First-principles data

Within GGA-PBEsol, SrAu2SnS4 in #23 is found to have an enthalpy of formation of -0.7 eV/atom.
Within MS-B86bl, Ag2ZnF5 in #63 (remark: doubtful: it includes the strain energy of another functional's geometry) is found to have an enthalpy of formation of -1.3 eV/atom.
Within HSE, Ta4Ru2NiPdSn4 in #82 is found to have an enthalpy of formation of -0.4 eV/atom.
Within r2SCAN+SOC, MgTiIrPt in I-4m2 (remark: doubtful: it includes the strain energy of another functional's geometry) is found to have an enthalpy of formation of -0.9 eV/atom.